B$_3$CrNi$_2$ in Cmcm by PBE → theoretical density 6.81 g cm⁻³, signed distance to the hull of all other phases (positive above) 39 meV/atom, atomization energy per atom 5.72 eV/atom, D(E$_F$) 0.32 per eV per atom
Au$_3$Ga$_2$Na in P6/mmm by PBE → theoretical density 10.17 g cm⁻³, signed distance to the hull of all other phases (positive above) 34 meV/atom, atomization energy per atom 2.85 eV/atom, D(E$_F$) 0.28 per eV per atom
ordered Cd$_{0.5}$Zn$_{0.5}$F$_2$ in I4$_1$/amd by r2SCAN → theoretical density 6.01 g cm⁻³, signed distance to the hull of all other phases (positive above) 89 meV/atom, atomization energy per atom 3.44 eV/atom
Cl$_2$OV in Imm2 by r²SCAN+U+rVV10 → theoretical density 3.07 g cm⁻³, signed distance to the hull of all other phases (positive above) -46 meV/atom [measured: Cl2OV (Immm): density 2.88 g/cm³ (293 K, pycnometry)]
Ca$_2$N$_5$U$_2$ in Cmcm by r2SCAN → theoretical density 7.32 g cm⁻³, atomization energy per atom 5.75 eV/atom
As$_8$Li$_5$Zr$_6$ in R$\bar{3}$m by r2SCAN → theoretical density 5.63 g cm⁻³, signed distance to the hull of all other phases (positive above) 40 meV/atom, atomization energy per atom 4.51 eV/atom, D(E$_F$) 0.38 per eV per atom
Ca$_9$Ge in P$\bar{3}$1m by r2SCAN → theoretical density 1.75 g cm⁻³, signed distance to the hull of all other phases (positive above) 90 meV/atom, atomization energy per atom 2.39 eV/atom, D(E$_F$) 0.64 per eV per atom
Cl$_4$CuFe in C222$_1$ by r²SCAN+U+rVV10 → theoretical density 3.41 g cm⁻³
Ca$_2$CoEuO$_5$ in P4mm by r2SCAN → theoretical density 5.57 g cm⁻³, atomization energy per atom 5.44 eV/atom, D(E$_F$) 0.51 per eV per atom
MgS$_4$Ta$_2$ in Pnnm by r2SCAN → theoretical density 6.82 g cm⁻³, atomization energy per atom 5.59 eV/atom
C$_5$H$_8$O$_4$Se$_3$ in P1 by r²SCAN+D4 → theoretical density 2.38 g cm⁻³, signed distance to the hull of all other phases (positive above) 283 meV/atom
CsNaS in P6$_3$/mmc by r2SCAN → theoretical density 3.22 g cm⁻³, atomization energy per atom 2.79 eV/atom